DFT results

[HSE06] Hg3ZnSe3Te [R3m]: theoretical energy gap = 0.34 eV
[AM05+SOC] Ti2Ni3 [C2/m]: theoretical energy gap = 0.00 eV